Calculated properties

Q: What does WC give for Zr₃Mg (001) [Pmmn] (11.0 Å film) (remark: doubtful: it includes the strain energy of another functional's geometry)?
A: The surface formation energy is 1.41 J/m^2.

Task: estimate the HSE06 result for PdPt₂Ge₄ (112̄0) [R3̄m] (6.0 Å film) (remark: doubtful: it includes the strain energy of another functional's geometry).
Answer: surface formation energy 0.94 J/m^2

Task: estimate the PBEsol result for ScLuY₂O₆ (112̄0) [P6̄m2] (3.6 Å film).
Answer: surface formation energy 1.09 J/m^2

Q: What does PBEsol give for the (100) surface of Sc5Fe [C2/m] (15.3 Å film)?
A: The surface formation energy is 1.12 J/m^2.

Q: What does LDA give for AlHg₂AgS₄ (100) [I4̄2m] (11.5 Å film) (remark: doubtful: it includes the strain energy of another functional's geometry)?
A: The surface formation energy is 0.54 J/m^2.

Q: What does PBEsol give for ZnNi₈Co₂ (100) [C2/m] (6.1 Å film)?
A: The surface formation energy is 3.04 J/m^2.

Q: What does r2SCAN give for PtLa₂Ba (112̄0) [R3̄m] (6.3 Å film)?
A: The surface formation energy is 0.68 J/m^2.

Q: What does PBEsol give for Ni₈Sb (001) [I4/mmm] (7.2 Å film)?
A: The surface formation energy is 2.20 J/m^2.